DFT results

MACE-MPA-0 (machine-learned potential) run on Sc5ZrIn4 in P4/mmm (remark: doubtful: it relaxed to a cell whose proportions differ from the given one's by over 8%; without LO-TO splitting) finished: top zone-centre optical mode = 182 cm-1
PBEsol run on radium strontium sulfide (RaSr2S3) in P-3m1 (remark: without LO-TO splitting) finished: top zone-centre optical mode = 253 cm-1
MACE-MPA-0 (machine-learned potential) run on intermetallic Co2CuSn4 in R-3m (remark: without LO-TO splitting) finished: top zone-centre optical mode = 200 cm-1
MACE-MPA-0 (machine-learned potential) run on intermetallic Zr5Ru4Ni in P4/mmm (remark: without LO-TO splitting) finished: top zone-centre optical mode = 240 cm-1
PBEsol run on barium palladium selenide (Ba2PdSe) in R-3m (remark: without LO-TO splitting) finished: top zone-centre optical mode = 120 cm-1
PET-OMat-S (machine-learned potential) run on KNa2P in Pmmn (remark: without LO-TO splitting) finished: top zone-centre optical mode = 221 cm-1
PET-OMat-S (machine-learned potential) run on yttrium iron silicide (Y2Fe3Si) in P63/mmc (remark: without LO-TO splitting) finished: top zone-centre optical mode = 276 cm-1
PBEsol run on K2Rb2OBr2 in I4/mmm (remark: without LO-TO splitting) finished: top zone-centre optical mode = 260 cm-1
PBEsol run on intermetallic LaPdAuSn2 in P4/nmm (remark: without LO-TO splitting) finished: top zone-centre optical mode = 215 cm-1
PBEsol run on iron cobalt germanide (FeCo4Ge) in C2/m (remark: without LO-TO splitting) finished: top zone-centre optical mode = 295 cm-1
PET-OMat-S (machine-learned potential) run on intermetallic Sc3Zn2In in P4/mmm (remark: without LO-TO splitting) finished: top zone-centre optical mode = 206 cm-1
MACE-MPA-0 (machine-learned potential) run on indium gallium antimonide (In5GaSb6) in C2 (remark: without LO-TO splitting) finished: top zone-centre optical mode = 192 cm-1
PBEsol run on LiVTiSe4 in Cm (remark: without LO-TO splitting) finished: top zone-centre optical mode = 335 cm-1
PET-OMat-S (machine-learned potential) run on intermetallic MgZr2Ir3 in P4/mmm (remark: without LO-TO splitting) finished: top zone-centre optical mode = 338 cm-1
rVV10 run on scandium thallium sulfide (ScTl5S4) in C2/m (remark: without LO-TO splitting) finished: top zone-centre optical mode = 262 cm-1
PBEsol run on tin mercury sulfide (Sn2HgS3) in I4/mmm (remark: without LO-TO splitting) finished: top zone-centre optical mode = 187 cm-1
PBEsol run on intermetallic Hf3RhCo2Al3 in P-62m (remark: without LO-TO splitting) finished: top zone-centre optical mode = 362 cm-1
MACE-MPA-0 (machine-learned potential) run on HfPdSi in P21/m (remark: without LO-TO splitting) finished: top zone-centre optical mode = 343 cm-1
PET-OMAD-S (machine-learned potential) run on HgBiAs in R3m (remark: without LO-TO splitting) finished: top zone-centre optical mode = 157 cm-1
PBEsol run on MgCdZn3Te5 in R3m (remark: without LO-TO splitting) finished: top zone-centre optical mode = 280 cm-1
PET-OMat-S (machine-learned potential) run on intermetallic Co2Pt2Ni7 in C2/m (remark: without LO-TO splitting) finished: top zone-centre optical mode = 267 cm-1
PBEsol run on AgZnGaS3 in Cm (remark: without LO-TO splitting) finished: top zone-centre optical mode = 380 cm-1
MEAM (force field) run on intermetallic CoNi4Al5 in C2/m (remark: doubtful: it relaxed to a cell whose proportions differ from the given one's by over 8%; without LO-TO splitting) finished: top zone-centre optical mode = 437 cm-1
PBEsol run on ordered InCl0.6I0.4 in C2/m (remark: doubtful: it relaxed to a cell whose proportions differ from the given one's by over 8%; without LO-TO splitting) finished: top zone-centre optical mode = 123 cm-1
PET-OMat-S (machine-learned potential) run on intermetallic YAu4Sn in P4/mmm (remark: without LO-TO splitting) finished: top zone-centre optical mode = 166 cm-1
PET-MAD-S 1.6 (machine-learned potential) run on Ag2SrSbAs in P4/nmm (remark: without LO-TO splitting) finished: top zone-centre optical mode = 176 cm-1
PET-OMAD-S (machine-learned potential) run on barium strontium copper germanide (BaSrCuGe) in R3m (remark: without LO-TO splitting) finished: top zone-centre optical mode = 187 cm-1
rVV10 run on GeAsSe in C2/m (remark: without LO-TO splitting) finished: top zone-centre optical mode = 280 cm-1
PET-OMat-S (machine-learned potential) run on FeRh5Ga4 in P4/mmm (remark: without LO-TO splitting) finished: top zone-centre optical mode = 244 cm-1
SevenNet-0 (machine-learned potential) run on intermetallic MoNi2Cu in P4/mmm (remark: doubtful: it relaxed to a cell whose proportions differ from the given one's by over 8%; without LO-TO splitting) finished: top zone-centre optical mode = 308 cm-1
PBEsol run on yttrium platinum silicide (Y2PtSi) in Amm2 (remark: without LO-TO splitting) finished: top zone-centre optical mode = 283 cm-1
PBEsol run on intermetallic PdNi4Cu4 in I4/mmm (remark: without LO-TO splitting) finished: top zone-centre optical mode = 274 cm-1